First-principles data

HISS+SOC run on rhombohedral ZnCs4As2(11-20) in R-3m, 12.3 Å thick layer finished: conduction band minimum below the vacuum level = 1.6 eV
TM run on trigonal Zn3Se2Te in P3m1, neutral copper interstitial defect (Cu_i), 24-site supercell finished: calculated widest band gap in the vicinity of the Fermi level = 0.686 eV, calculated HOMO-LUMO gap = 0.000 eV
GGA-PBEsol run on RbMo3Se3 in P63/m, (10-10) surface, 8.0 Å film finished: γ_surf = 0.2 J m⁻²
HISS run on monoclinic GdS2 in P2_1/c finished: calculated band gap = 0.9 eV
HISS run on rhombohedral AlCuAg2Sc4(11-20) in R-3m, 11.8 Å thick layer finished: electron work function = 3.7 eV
PBEsol+SOC run on orthorhombic Ni5Ge(010) in Cmmm, 5.2 Å thick layer finished: electron work function = 5.0 eV
r²SCAN run on hexagonal V6HfP4 in P-6m2, neutral vacancy on the phosphorus sublattice (v_P) (6-fold site), 33 atoms per supercell, pure elements as reference finished: energy of formation = 3.7 eV
r2SCAN+rVV10 run on orthorhombic NiCoSi2(010) in Pmc2_1, 11.5 Å thick layer finished: average DOS within approximately ±0.2 eV of the Fermi level = 0.433 states/eV per atom
HSE03 run on tetragonal PtMgBaGe2(100) in I-4m2, 6.6 Å thick layer finished: calculated band gap = 0.0 eV
GGA-PBEsol run on 3R-CuLaO2, niobium substitutional on lanthanum (Nb_La), 1-in-8 replacement (remark: doubtful) finished: energy of substitution = 4.6 eV
TASK run on monoclinic MnTiHfMg3N6 in C2 finished: harmonic average of the effective mass of holes over crystal directions = 0.603 mₑ, largest on-site spin moment = 3.238 Bohr magnetons
r2SCAN-L run on CaNi2SiAs in I4mm, (100) surface, 4.0 Å film (remark: doubtful: it includes the strain energy of another functional's geometry) finished: γ_surf = 1.1 J m⁻²
r²SCAN run on orthorhombic CuMgSb in Cmc2_1, neutral magnesium on the copper site (Mg_Cu), 24-site supercell finished: average DOS within approximately ±0.4 eV of the Fermi level = 0.177 states/eV per atom
HISS run on tetragonal FeK2GeTe4 in I-42m, silver substitutional on iron (Ag_Fe), 1-in-4 replacement (remark: doubtful) finished: calculated widest band gap in the vicinity of the Fermi level = 1.102 eV, calculated HOMO-LUMO gap = 1.102 eV
HSE run on orthorhombic ordered CdS0.6Te0.4(100) in Imm2, 6.5 Å thick layer finished: calculated band gap = 2.5 eV; vs measured: CdS0.6Te0.4 (alloy): optical gap = 1.54 eV (film, direct allowed transition, Tauc plot)
MS0 run on hexagonal NbTaCAs in P6_3mc finished: average DOS within approximately ±0.4 eV of the Fermi level = 0.323 states/eV per atom
PET-MAD-S 1.6 (machine-learned potential) run on triclinic SnFrTe3 in P-1 finished: B_0 = 12 GPa
AM05 run on rhombohedral In2Ti2N(11-20) in R-3m, 6.2 Å thick layer (remark: doubtful: it includes the strain energy of another functional's geometry) finished: γ_surf = 1.5 J m⁻²
GGA-PBEsol run on trigonal CuNaBrI(11-20) in P3m1, 6.5 Å thick layer finished: conduction band minimum below the vacuum level = 2.9 eV
r2SCAN+D3(BJ) run on monoclinic AsP5 in Cm, 2D sheet, 2-layer stack finished: harmonic average of the effective mass of holes over crystal directions = 0.309 mₑ
GGA-PBEsol run on tetragonal AlMnSi(100) in P4/nmm, 9.5 Å thick layer finished: average DOS within approximately ±0.2 eV of the Fermi level = 0.560 states/eV per atom, spin polarization P close to the Fermi level = -14.24 %, largest on-site spin moment = 2.312 Bohr magnetons
r²SCAN run on cubic Ru5Mn3Ta4Hf4 in P-43m finished: volumetric mass density = 13.93 g/cm3, nearest-neighbor distance averaged over all atoms = 2.720 Å, lattice constant a = 6.310 Å, average distance between Mn and its 8 nearest neighbours = 2.725 Å, average distance between Ru and its 8 nearest neighbours = 2.737 Å
r2SCAN+D3(BJ) run on orthorhombic SiAs2 in Pbam, 2D sheet, 2-layer stack finished: conduction band minimum below the vacuum level = 3.9 eV
vdW-DF2 run on rhombohedral ZrRu2PbO6 in R3, silver substitutional on lead (Ag_Pb), 1-in-4 replacement finished: average DOS within approximately ±0.4 eV of the Fermi level = 0.579 states/eV per atom, spin polarization P close to the Fermi level = -40.53 %, net μ_spin per cell = 8.92 Bohr magnetons, largest on-site spin moment = 0.875 Bohr magnetons
GGA-PBEsol run on MoCr8 in I4/mmm, (101) surface, 10.8 Å film finished: average DOS within approximately ±0.2 eV of the Fermi level = 0.969 states/eV per atom
HSE run on ScNiAl in P31m, neutral Sc vacancy, 27-atom cell, from the pure elements (remark: doubtful: it includes the strain energy of another functional's geometry) finished: energy of formation = 3.4 eV
GGA-PBEsol run on trigonal Zn2PtY3 in P-3m1, neutral hydrogen interstitial defect (H_i), 36 atoms per supercell, pure elements as reference finished: energy of formation = -0.3 eV
vdW-DF3-opt2 run on tetragonal Nb2Zr2CN in P4mm, vanadium substitutional on niobium (next to 4 C and 1 N), 1-in-8 replacement finished: average DOS within approximately ±0.4 eV of the Fermi level = 0.772 states/eV per atom
HSE06+D3 run on SrI2 in R-3m, sheet, 3 layers finished: calculated band gap = 5.0 eV
PBEsol+U run on monoclinic YK2SbS4 in P2/m, neutral copper interstitial defect (Cu_i), 32-site supercell finished: net μ_spin per cell = 1 Bohr magnetons, largest on-site spin moment = 0.206 Bohr magnetons
HSE06+D3(BJ) run on monoclinic AlSBr in C2/m, germanium substitutional on aluminum (Ge_Al), 1-in-12 replacement finished: calculated HOMO-LUMO gap = 0.914 eV, net μ_spin per cell = 1 Bohr magnetons, largest on-site spin moment = 0.211 Bohr magnetons
GGA-PBEsol run on hexagonal AuIr2Y3Mg3(10-10) in P-62m, 6.4 Å thick layer finished: average DOS within approximately ±0.2 eV of the Fermi level = 0.591 states/eV per atom